Simulation summary

| Crystal | Symmetry | System | Method | Result |
|---|---|---|---|---|
| YSeF | R-3m, no. 166 | - | r2SCAN meta-GGA | average atomic basin volume of yttrium from Bader analysis 14.0 Å³; average atomic basin volume of selenium from Bader analysis 35.8 Å³; average atomic basin volume of fluorine from Bader analysis 13.7 Å³ |
| ScZrZn | Cmcm | - | r2SCAN meta-GGA | average atomic basin volume of scandium from Bader analysis 12.9 Å³; average atomic basin volume of zirconium from Bader analysis 25.4 Å³; average atomic basin volume of zinc from Bader analysis 22.9 Å³ |
| Tl2Cu3RuF12 | C2/m, no. 12 | 99Ru Mössbauer spectrum | r2SCAN meta-GGA | Ru Mössbauer shift δ (w.r.t. Ru metal) -0.34 mm/s; electric quadrupole interaction parameter eQV_zz for ruthenium 1.63 mm/s; principal component of the electric field gradient at the ruthenium site 21.0 ×10²¹ V/m²; EFG asymmetry (Ru) 0.89 |
| La4CoRu | P2_1/c, no. 14 | - | r2SCAN meta-GGA | hyperbolic bandwidth 0.00 eV; absorptive part ε_2 of the interband dielectric function averaged from 800 to 2500 nm 35 |
| Sc3Zr | P-6m2, no. 187 | - | r2SCAN meta-GGA | principal component of the electric field gradient at the zirconium site 7.58 ×10²¹ V/m²; EFG asymmetry (Zr) 0.00; modulus of the zirconium nuclear quadrupole coupling e²Qq/h 32.3 MHz; highest NQR transition frequency for Zr 9.68 MHz |
| ScNiIn2 | Cmcm, no. 63 | - | r2SCAN meta-GGA | CIELAB lightness 75; CIE 1976 a* coordinate 2; CIELAB b* 3; chroma C* 4 |
| Zn3TeO6 | C2/c, no. 15 | - | r2SCAN meta-GGA | bulk modulus B 152 GPa |
| NaCuBr4 | P2_1/c, no. 14 | - | r2SCAN+rVV10 | m_h at 15° to the (001) plane normal 1.2 mₑ; hole eff. mass (15° from a) 3.6 mₑ; b-axis hole mass m_h,b 7.0 mₑ |
| C6H20N6O8Pt | P-1, no. 2 | - | r2SCAN+rVV10 shifted to the HSE06 gap | threshold energy for direct absorption of 1 per micrometer 5.03 eV; theoretical onset energy in excess of the band gap E_g 0.25 eV; threshold energy for direct absorption of 10 per micrometer 5.44 eV; coefficient of direct absorption for 589 nm light 0.00 per μm; ideal solar cell efficiency η (thickness L = 0.5 μm, direct absorption) 0.0 % |
| Li3CmSb2 | P-3m1 | - | r2SCAN meta-GGA | DFT+SOC formation energy -0.920 eV/atom; D(E_F) with spin-orbit interaction 0.04 per eV per atom |
| Ti5Si2Bi2 | Cmce, no. 64 | - | r2SCAN meta-GGA | unscreened intraband plasma energy 1.80 eV; smallest principal Drude plasma energy ħω_p 1.58 eV; lowest plasmon excitation energy 17.59 eV; solar absorptance α_s (opaque) 47 %; daylight transmittance of a 10 nm film 29 %; hyperbolic bandwidth 0.00 eV |
| SrTh(CN2)3 | R3, no. 146 | - | r2SCAN meta-GGA | occupation n_2p per N atom 3.9; mean energy of the filled nitrogen 2p states measured from the valence band edge -2.78 eV |